Calculated properties

| Crystal | System | Method | Remark | Energy relative to the bulk rutile (P42/mnm) phase [meV per cation] |
|---|---|---|---|---|
| unsupported 16-cation-layer slab model of the rutile (P42/mnm) TiO2 (001) surface | clean surface | r²SCAN on r²SCAN+rVV10 geometries | not checked against measurements; these methods wrongly put other TiO2 phases below rutile | 241.5 |